{"compound": "Be/W co-substituted anatase TiO2 with 1 Be and 1 W on the Ti sublattice per 16 f.u.", "system": "lowest arrangement found, stress-free", "method": "r²SCAN+rVV10", "remark": "this method missed its lab check; the rutile cell is partly reconstructed; the rutile cell can't hold a distortion that may lower it; these methods wrongly put other TiO2 phases below rutile", "ΔE vs. rutile [meV per formula unit]": 29.5}
{"compound": "α-PbO2-type TiO2 with 1 Mg for Ti and 2 Sb for Ti in 16 formula units", "system": "lowest arrangement found, stress-free", "method": "HSE06 on r²SCAN+rVV10 geometries", "remark": "the same calculation in r2SCAN+rVV10 missed its lab check; the rutile cell can't hold a distortion that may lower it; these methods wrongly put other TiO2 phases below rutile; the α-PbO2-type cell's phonons weren't tested", "ΔE vs. rutile [meV per formula unit]": 6.3}
{"compound": "α-PbO2 phase of TiO2 with 1 Sb substituting for Ti and 1 N for O per 16-formula-unit cell", "system": "lowest arrangement found, stress-free", "method": "r²SCAN+rVV10", "remark": "this method missed its lab check; these methods wrongly put other TiO2 phases below rutile; the α-PbO2-type cell's phonons weren't tested", "ΔE vs. rutile [meV per formula unit]": -26.1}
{"compound": "Ti-site co-substituted α-PbO2-type TiO2 (4 Mg + 8 Sb, 12-f.u. cell)", "system": "lowest arrangement found, stress-free", "method": "HSE06 on r²SCAN+rVV10 geometries", "remark": "the same calculation in r2SCAN+rVV10 missed its lab check; these methods wrongly put other TiO2 phases below rutile; the α-PbO2-type cell's phonons weren't tested", "ΔE vs. rutile [meV per formula unit]": 185.0}